Computed values

Co₂PtAl in Pmmm, (100) in-plane biaxial strain of -1.6% / MACE-MPA-0 (machine-learned potential) / strain energy 8.552 meV per atom / average in-plane stress (tensile positive) -6.740 GPa
bismuth trifluoride in Pnma, (001) in-plane biaxial strain of -1.5% / DFT-PBE / strain energy 2.860 meV per atom / average in-plane stress (tensile positive) -1.872 GPa
WC-type niobium nitride in P6̄m2, (0001) in-plane biaxial strain of -1.6% / MACE-MPA-0 (machine-learned potential) / strain energy 13.94 meV per atom / average in-plane stress (tensile positive) -13.14 GPa
MgCdZn2Te4 in Cm, +1.5% biaxial strain in the (001) plane / PET-OMAD-S (machine-learned potential) / strain energy 2.453 meV per atom / average in-plane stress (tensile positive) 0.844 GPa
Bi₂SSeTe in R3m, (0001)-plane biaxial strain: +1%, cell clamped out of plane / PBE+D3(BJ) / strain energy 1.882 meV per atom / average in-plane stress (tensile positive) 1.056 GPa
ordered CdSe₀.₇₅Te₀.₂₅ in P3m1, -1.5% [0001] uniaxial strain / PET-OMat-S+D3(BJ) (machine-learned potential) / strain energy 1.069 meV per atom / uniaxial stress σ (positive in tension) -0.771 GPa
A15 Ta₃Si, +1.5% [110] uniaxial strain / PET-OMat-S (machine-learned potential) / strain energy 2.379 meV per atom / uniaxial stress σ (positive in tension) 3.028 GPa
ScNbSi2 in Pmn21, +2.4% biaxial strain in the (010) plane / PET-MAD-S 1.6 (machine-learned potential) / strain energy 15.08 meV per atom / average in-plane stress (tensile positive) 5.787 GPa
ordered Sn₀.₂₅Ge₀.₃₇₅Si₀.₃₇₅ in Cm, +2.4% [100] uniaxial strain / PET-MAD-S 1.6 (machine-learned potential) / strain energy 4.766 meV per atom / uniaxial stress σ (positive in tension) 2.573 GPa
Ba₂Fe₂OS₂F₂ in I4/mmm, -1.2% [001] uniaxial strain / PET-OMat-S (machine-learned potential) / strain energy 0.543 meV per atom / uniaxial stress σ (positive in tension) -0.792 GPa
HfSSe in P3m1, under +6.75% shear between [11̄00] and [0001] / rev-vdW-DF2 / strain energy 4.770 meV per atom / shearing stress 1.026 GPa
ordered VTa₀.₅Nb₀.₅O₄ in C2/m, (100) in-plane biaxial strain of +3% / DFT (LDA) (remark: doubtful) / strain energy 14.72 meV per atom